Simulation summary

We ran LDA on TaZrCrRu intermetallic in P4mm and found that its net magnetic moment μ is 0.10 Bohr magnetons per atom.